HgZn4S2Te3 in Cm, (010) surface, 6.2 Å film / r2SCAN / surface energy 0.30 J/m2
rhombohedral YLiPo2 in R-3m, no. 166 / rev-vdW-DF2 / hole mass (harmonic mean over directions) 0.268 m_e
orthorhombic Cu2Pt2La3Ge4 in Immm, no. 71, neutral native La interstitial (La_i), 33-atom cell, from the pure elements / PET-OMat-S (machine-learned potential) / defect formation energy 2.50 eV
tetragonal Al8Ag(110) surface in I4/mmm, no. 139, 12.1 Å film / r2SCAN / work function 4.49 eV
Hf3S4Te2 in P3m1 / r2SCAN+D3(BJ) / density of states within about 0.4 eV of the Fermi level 0.191 states/eV per atom
tetragonal Al3TiSc12 in P4/mmm, no. 123, neutral antisite Ti on the Al sublattice (Ti_Al) (site 2 of 2), 32-atom cell / HSE06 / density of states within about 0.4 eV of the Fermi level 0.964 states/eV per atom
monoclinic BeMgSe2 in Cm, no. 8 / PBEsol (remark: doubtful) / mean electron mass 0.43 m_e
hexagonal SnZnLa in P63/mmc, no. 194, Hf at the La position (Hf_La) (site 1 of 2), 1 in 12 / PBEsol / density of states within about 0.4 eV of the Fermi level 0.321 states/eV per atom
tetragonal Ga2SeS4 in I4/m, no. 87 / PET-MAD-S 1.6 (machine-learned potential) / shear modulus (Hill average) 25.47 GPa / Young's modulus (Hill average) 58.35 GPa / elastic constant C11 62.64 GPa / elastic constant C12 -10.09 GPa / elastic constant C13 14.22 GPa / elastic constant C33 107.7 GPa
Hg4N2ICl in P63/mmc / HSE06 / computed band gap 2.03 eV
LaCoIn5 in P4/mmm / r2SCAN+rVV10 / density of states within about 0.4 eV of the Fermi level 0.431 states/eV per atom
monoclinic Ga2Ge2O7 in C2/m, no. 12, In at the Ge position (In_Ge), 1 in 6 / HISS / computed gap between filled and empty levels 2.876 eV / net spin moment of the cell 1 μB / largest spin moment on one atom 0.800 μB
tetragonal CoCu2Sr2O2S2 in I4/mmm, no. 139, Zn at the Cu position (Zn_Cu), 1 in 8 / LDA / density of states within about 0.4 eV of the Fermi level 0.329 states/eV per atom / spin polarisation near the Fermi level -71.15 % / net spin moment of the cell 7.05 μB / largest spin moment on one atom 1.547 μB
cubic AlCoTaLi in F-43m, no. 216 / HSE06 / volume 12.7 Å³/atom
trigonal Cd2KRbAs2 in P-3m1, no. 164 / r2SCAN+SOC (remark: doubtful: it includes the strain energy of another functional's geometry) / energy of formation -0.53 eV/atom
tetragonal Ag4HfSc in P4/mmm, no. 123, neutral vacancy on the Sc sublattice (V_Sc), 24-atom cell, from the pure elements / rMS-RPBEl / defect formation energy 2.79 eV
PtSnO4, Ge at the Sn position (Ge_Sn) in a sheet, 25% Ge / mBEEF / electron affinity 5.37 eV
triclinic Al3In5As6Sb2 in P1, no. 1, neutral antisite Sb on the In sublattice (Sb_In) (site 5 of 5), 32-atom cell, from the pure elements / PBEsol / defect formation energy 1.69 eV
CeTi2O6 in P-31m / MACE-MPA-0 (machine-learned potential) / lowest optical phonon at the zone centre (negative if imaginary) 41.96 cm⁻¹
hexagonal Zr5BSn3 in P63/mcm, no. 193 / LDA / density of states within about 0.4 eV of the Fermi level 0.623 states/eV per atom
tetragonal Zn5Zr4Ca(101) surface in P4/mmm, no. 123, 9.9 Å film / LDA / work function 3.91 eV
In4ScY3, (110) thin film, about 10 Å thick / r2SCAN / density of states within about 0.2 eV of the Fermi level 0.753 states/eV per atom
orthorhombic barium gallate in Ama2, no. 40, neutral vacancy on the Ba sublattice (V_Ba), 42-atom cell, from the pure elements / HSE06 / defect formation energy 9.79 eV
NiAs-type aluminum monophosphide, Mn at the Al position (Mn_Al), 1 in 18 / PBEsol+SOC / density of states within about 0.4 eV of the Fermi level 0.202 states/eV per atom / net spin moment of the cell 3.123 μB / largest spin moment on one atom 3.006 μB / largest orbital moment on one atom, in size 0.011 μB